Computed values

When As on Si's site next to Zn on Si's site in diamond cubic Si (Fd-3m) (charge 0, spin 1/2, about Cs symmetry, nucleus: Si with 3 Si at 2.33 to 2.36 Å and 1 Zn at 2.41 Å, with the most spin, mean of 2 alike) is calculated with PBEsol on HSE06 geometries (remark: the isotropic part lacks core polarization), the isotropic HFCC of ²⁹Si is -45.2 MHz and the ²⁹Si anisotropic HFCC A_aniso (A∥ = A_iso + 2A_aniso) is -14.6 MHz.